DFT results

Ti-Nb-Cr compound TiNb2Cr [P4/mmm], on the lattice of TiV2Cr by DFT (PBEsol) → lowest zone-centre optic mode frequency (negative when imaginary) 141.5 cm⁻¹
indium gallium arsenide (In2GaAs3) [P3m1], on the lattice of In2GaP3 by MACE-MPA-0 (machine-learned potential) → lowest zone-centre optic mode frequency (negative when imaginary) 24.25 cm⁻¹
CuBiZrS4 [Imma], at 2 GPa by SevenNet-0 (machine-learned potential) → lowest zone-centre optic mode frequency (negative when imaginary) 30.65 cm⁻¹
titanium dioxide [Fd-3m] by HSE06 hybrid DFT → lowest zone-centre optic mode frequency (negative when imaginary) -121.5 cm⁻¹
beta-boron oxide by DFT (PBEsol) → lowest zone-centre optic mode frequency (negative when imaginary) 278.0 cm⁻¹, orientationally averaged electronic relative permittivity εr,∞ 3.038, direction-averaged n(0) 1.743 [measured: B2O3 (amorphous): refractive index = 1.467]
La-Cu-In compound LaCu4In2 [I4/mmm] by DFT (PBEsol) (remark: doubtful: two programs disagree under PBEsol) → lowest zone-centre optic mode frequency (negative when imaginary) 12.47 cm⁻¹
monoclinic silver carbonate by r2SCAN meta-GGA → lowest zone-centre optic mode frequency (negative when imaginary) 16.58 cm⁻¹
Mg2Sc6NO [Fm-3m] by SevenNet-0 (machine-learned potential) → lowest zone-centre optic mode frequency (negative when imaginary) 103.7 cm⁻¹